{"formula": "4-layer WSe2 with AbA BcB CaC AbA stacking", "case": "stacking sequence read from the bottom up, capital letters denote anions", "xc": "optB86b-vdW", "remark": "not checked against measurements", "lattice constant (fixed at the lone layer's) [Å]": 3.297, "interlayer binding energy (per interface) [meV/Å²]": 24.80, "electrostatic potential step (vacuum above minus below) [mV]": -152.0, "out-of-plane 2D polarization (positive upward) [pC/m]": -1.346}
{"formula": "an α-In2Se3-type monolayer of In2Se3", "case": "at -4% biaxial strain, relaxed from a polar start, fourfold metal below and sixfold above", "xc": "LDA", "remark": "not checked against measurements; another form is lower than the polar one", "lattice constant [Å]": 3.825, "thickness between its outer atomic planes [Å]": 6.91, "height of the middle anion above the metals' mean [Å]": 0.396, "out-of-plane 2D polarization (positive upward) [pC/m]": -11.38, "electrostatic potential step (vacuum above minus below) [V]": -1.285, "mean in-plane 2D stress (positive if tensile) [N/m]": -4.74}
{"formula": "a parallel bilayer of BN sliding from Ab Bc to Ab Ca stacking", "case": "at +1% biaxial strain, sites lettered from the bottom, anions in capitals", "xc": "rev-vdW-DF2", "remark": "not checked against measurements", "lattice constant (fixed at the lone layer's with this strain) [Å]": 2.534, "change in the electrostatic potential step (vacuum above minus below) [mV]": -280.3, "switchable 2D polarization (half the magnitude of the change in the vertical dipole per area) [pC/m]": 1.241, "2D elastic constant C11 of one layer [N/m]": 271.8, "2D elastic constant C12 of one layer [N/m]": 52.4}
{"formula": "rhombohedrally stacked 8-layer WS2 with the layer sequence AbA BcB CaC AbA BcB CaC AbA BcB", "case": "stacking sequence read from the bottom up, capital letters denote anions", "xc": "r2SCAN+rVV10", "lattice constant (fixed at the lone layer's) [Å]": 3.173, "electrostatic potential step (vacuum above minus below) [mV]": -383.3, "out-of-plane 2D polarization (positive upward) [pC/m]": -3.394}